Calculated properties

Zr2TiVN4 in P3m1, on the lattice of Zr2TiNbN4; PBEsol; N(E) within ~0.2 eV of EF: 0.560 states/eV per atom